Calculated properties

compound & system & functional & remark & result \\
\hline
the gas-phase dissociative electron attachment e⁻ + ZnMe(SH) → Zn(SH)⁻ + CH3 & - & B2GP-PLYP-D3(BJ)//ωB97X-D3(BJ) & not checked against measurements & thermochemical onset at 0 K 1.35 eV \\
the Σ33 (441)[1-10] symmetric tilt grain boundary in fcc Ir & - & RPBE & not checked against measurements; the cut leaves faces that lie above the crystal's plain ones & W$_{sep}$ (work of separation) 4.18 J/m^2 \\
O$_2$ molecule at an interstitial site in amorphous InGaZnO with an In:Ga:Zn ratio of 10:1:1 & void-adjacent site whose q = 0 configuration is triplet O$_2$ with neither O metal-bound & HISS & a learned potential made the glass; not checked against measurements, and a related check on crystals missed; one site in one model & (0/−1) charge transition level below the CBM 0.80 eV \\
the gas-phase dissociation VCl2 → VCl + Cl & - & CCSD(T)//ωB97X-D3(BJ) & not checked against measurements & bond cleavage energy at 0 K 4.99 eV \\
Ti(CH$_3$)$_2$* on N/Ti-terminated TiN(100) & - & rev-vdW-DF2 & this method missed its lab check & formation energy relative to Ti(s), CH$_4$(g) and H$_2$(g) 1.04 eV \\
reaction cyclo[C(CH2CH3)CH2CHCHCHCH]* → PhEt* + H* on Mo(321) & PhEt: ethylbenzene & harmonic transition-state theory on RPBE//rev-vdW-DF2 & - & log10 k$_f$(200 °C) in s⁻¹ 11.1; log10 k$_f$(300 °C) in s⁻¹ 11.5; log10 k$_f$(400 °C) in s⁻¹ 11.9; log10 of the backward rate constant in site⁻¹ s⁻¹ at 300 °C and unit coverages 3.7 \\
H interstitial in amorphous InGaZnO$_4$ & O site avg., first neighbours = 1 In + 1 Ga + 1 Zn & DFT-r2SCAN & a learned potential made the glass; not checked against measurements & energy relative to the average O site, charge +1 -0.21 eV \\
amorphous InGaZnO_x (In/Ga/Zn molar ratio 3/1/1) & O atom (bonded to 1 In and 2 Ga; to 2 In and 2 Ga without the defect; 2.61 Å from the defect) at an O vacancy holding two H (charge +2; as one H on metal and a hydroxyl; the missing O was bonded to 1 In and 3 Zn; nearest metals In at 2.0 Å, Zn at 2.1 Å, Zn at 2.3 Å, Zn at 2.8 Å and Zn at 3.1 Å) & LAK on r²SCAN geometries & such values missed their lab check; a learned potential made the glass & electric quadrupole coupling constant C_Q of the O-17 nucleus 3.75 MHz \\
the aqueous oxidation of the Si-Si bond of Si(SiH3)2(OH)-SiH3 (a cluster model of silicon) by HO2⁻ & 1 further explicit water, etchant at 1 mol/L, multistep oxidation & DLPNO-CCSD(T)/CBS//B3LYP-D4 plus ωB97M-V/SMD solvation & this method missed its lab check; the vibrations don't confirm a saddle; with so few waters the separated reactants lie too high, so the etchant seems too reactive & TS2 free energy relative to the sum of the isolated reactants (Si-O forms as Si-Si and O-O break with H transfer, T = 25 °C) 1.6 kJ mol⁻¹ \\
methyl-terminated amorphous SiO$_2$ with residual OH (2.8 Si-CH$_3$ and 1.4 OH per nm²), a model of SiOCH & reaction O-H* + Ru(dmbd)(CO)3 → O-Ru(CO)3(dmbd·H)* (Ru(dmbd)(CO)3 = tricarbonyl(2,3-dimethylbutadiene)ruthenium), slab cell with a surface area of 1.45 nm² & HSE06-D3(BJ)//r²SCAN+rVV10 & r2SCAN+rVV10 missed its lab check on barriers; a lower path may exist; one patch of a glass that a learned potential made; the slab may have a lower form & ΔE‡ (from the adsorbed state) 1.28 eV; transition-state energy relative to the separated reactants 0.51 eV \\
O interstitial in amorphous In-Ga-Zn-O (In:Ga:Zn = 1:3:6) & - & DD-PBE0 & a learned potential made the glass; not checked against measurements, and a related check on crystals missed & standard deviation of the ε(0/-2) transition level across defect sites 0.12 eV; std. dev. among sites of the 0/-2 transition energy level w.r.t. the VBM 0.22 eV \\
gas-phase ion-pair formation e⁻ + NbMe → Nb⁺ + CH3⁻ + e⁻ & - & PBE0-D3(BJ)//ωB97X-D3(BJ) & not checked against measurements; an atom's spin-orbit lowering may be too small & thermochemical onset at 0 K 9.42 eV \\